Computed values

Q: What does DFT (PBEsol) give for 6H-SiC [P63mc] (started as P63mc (form 1))?
A: The energy relative to the P3m1 structure is -0.37 meV/atom.